Computed values

Compound	Symmetry	Case	Theory	Remark	Result	measured
inverse spinel nickel ferrite	Imma, orthorhombic	-	HSE06 hybrid DFT	-	electronic part of the relative permittivity (ε_el) 5.34; index of refraction (n) 2.31; optical birefringence 0.064; sub-gap reflectivity R 0.157; electronic polarizability 10.3 Å³ per formula unit	NiFe2O4 (spinel, Fd-3m): electronic permittivity = 7 (at 5000 nm, real part at about 5 um, above lattice modes, infrared optical constants); NiFe2O4 (trevorite, Fd-3m): refractive index = 2.3 (at 589 nm)
CrI3 (chromium triiodide)	C2/m, monoclinic	-	r2SCAN+U+rVV10	without LO-TO splitting	highest optical phonon frequency at Γ 254 cm⁻¹	-
Ba2Bi2O2Te3	C2/m	-	r2SCAN+rVV10 and r2SCAN	-	mean LO phonon frequency ω_LO 20 meV	-
Ba4Ta2WO12	R3m, rhombohedral	holes	HSE06+SOC	-	absolute Seebeck coefficient S(T = 300 K) at doping level N = 1e+18 cm⁻³ 760 uV/K; absolute Seebeck coefficient S(T = 300 K) at doping level N = 1e+19 cm⁻³ 562 uV/K; absolute Seebeck coefficient S(T = 300 K) at doping level N = 1e+20 cm⁻³ 368 uV/K; absolute Seebeck coefficient S(T = 300 K) at doping level N = 1e+21 cm⁻³ 186 uV/K	-
L21 Ru2MnGe	-	-	r2SCAN meta-GGA	-	average linear thermal expansion coefficient at 1000 K 9.2 ppm/°C; average linear thermal expansion coefficient at 1300 K 9.3 ppm/°C	-
AlCrMoO6	P42nm, tetragonal	evaluated at temperature T = 300 K	r2SCAN+U	-	cutoff frequency for 50% of the phonon heat transport in 100 nm grains 137 cm⁻¹; cutoff frequency for 90% of the phonon heat transport in 100 nm grains 297 cm⁻¹	-
TbN	Fm-3m	-	r2SCAN meta-GGA	-	average on-site force constant of Tb 201 N/m; average on-site force constant of N 137 N/m	-
Ga3AlSe4	P63mc, hexagonal	-	r2SCAN+rVV10	-	upper limit of the phonon spectrum 418 cm⁻¹; average phonon frequency 177 cm⁻¹; first-moment Debye temperature 340 K; width of the widest forbidden frequency range between phonon bands 30 cm⁻¹; vibrational zero-point energy 33.0 meV per atom; specific heat at constant volume at 298 K 0.335 kJ/(kg K)	-
scheelite-type neodymium arsenate	-	evaluated at temperature T = 600 K	r2SCAN meta-GGA	-	κ_L along a in a single 100 nm grain 3.7 W/(m·K); phonon thermal conductivity in the b direction inside one 100 nm grain 3.7 W/(m·K); intragrain lattice thermal conductivity along c for a grain size of 100 nm 2.8 W/(m·K)	-
weberite-type Gd3NbO7	C2221, orthorhombic	-	r2SCAN meta-GGA	-	percent change in lattice parameter a per 1% change in volume 0.56; relative change in lattice constant b (%) for a volume expansion of 1% 0.27; linear strain along c (%) per 1% increase in volume 0.17	-
BiGa2OF7	Imm2, orthorhombic	holes	r2SCAN+SOC	-	absolute Seebeck coefficient S(T = 600 K) at doping level N = 1e+18 cm⁻³ 795 uV/K; absolute Seebeck coefficient S(T = 600 K) at doping level N = 1e+19 cm⁻³ 597 uV/K; absolute Seebeck coefficient S(T = 600 K) at doping level N = 1e+20 cm⁻³ 398 uV/K; absolute Seebeck coefficient S(T = 600 K) at doping level N = 1e+21 cm⁻³ 196 uV/K	-
KNdTe4	P4/nbm	-	r2SCAN+rVV10 and r2SCAN	-	electron Fröhlich parameter α_e 0.776; electron-polaron binding energy E_b 14 meV; polaron-renormalized electron effective mass 0.66 m_e; α_h 0.652; stabilisation energy of the hole polaron 12 meV; hole effective mass including the polaron correction 0.43 m_e	-